Simulation summary

Mo(110) (clean surface), O atom (in C11H10Co2O5; bonded to C) of the adsorbed product of the step CCTBA → CO* + C11H10Co2O5* (CCTBA dissociates at its Co-C bond), θ = 0.89 nm⁻² by r2SCAN on r2SCAN+rVV10 geometries (remark: the product may have lower forms; a charge-transfer final state, so the main line may lie higher) => QTAIM charge of O in the presence of the core hole, including the hole's charge -0.72 e, Bader electrons gained by the adsorbate upon core-hole creation (overestimates the charge transfer) 0.93
Pb2ZrTiO6 (space group No. 160), Re_Zr center by DFT-HSE06 (remark: spin-orbit coupling matters here, and is left out; less sure for a partly filled d or f shell; the host's gap is unsure) => E(3+/2+) - E_VBM 1.84 eV, E_CBM - E(3+/2+) 2.08 eV